Calculated properties

DFT-PBEsol predicts that Ti$_{7}$C$_{2}$N$_{5}$ (R$\bar{3}$m, #166) has a bulk modulus B of 291 GPa.